DFT results

According to DFT (PBEsol), a neutral K-site vacancy (9-fold site) in IrK3LiO4 [C2/c, monoclinic] (36-atom cell) has a net spin moment of the cell of 11 μB and a largest spin moment on one atom of 1.153 μB.

At the vdW-DF2 level, a neutral F interstitial in Cs5Br3I2 [C2/m] (30-atom cell) shows a net spin moment of the cell of 0.907 μB and a largest spin moment on one atom of 0.099 μB.

At the rVV10 level, As at the S position in GaInSSe [C2/m, monoclinic] (1 in 6) (remark: doubtful) shows a net spin moment of the cell of 0.333 μB and a largest spin moment on one atom of 0.087 μB.

According to DFT (PBEsol), neutral interstitial Li in BrCsF2Sn [Cm, monoclinic] (35-atom cell) has a net spin moment of the cell of 1 μB.

At the rVV10 level, a neutral Zn-site vacancy in TeZn [R-3m, rhombohedral] (28-atom cell) (remark: doubtful) shows a net spin moment of the cell of 0.139 μB and a largest spin moment on one atom of 0.012 μB.

According to DFT (PBEsol), a neutral Si vacancy in Ba3SiO [Imma] (30-atom cell) (remark: doubtful: the moment doesn't fit the electron count, so bands are partly filled on this k-mesh) has a net spin moment of the cell of 0.701 μB and a largest spin moment on one atom of 0.037 μB.

At the DFT (PBEsol) level, Ge at the Al position (site 4 of 5) in Al5AsGaP5 [P3m1, trigonal] (1 in 20) (remark: doubtful) shows a net spin moment of the cell of 0.089 μB and a largest spin moment on one atom of 0.012 μB.

According to r²SCAN+D3(BJ), a neutral In-site vacancy (site 6 of 6) in AsIn2N [P1, triclinic] (24-atom cell) (remark: doubtful: the moment doesn't fit the electron count, so bands are partly filled on this k-mesh) has a net spin moment of the cell of 2.333 μB and a largest spin moment on one atom of 0.637 μB.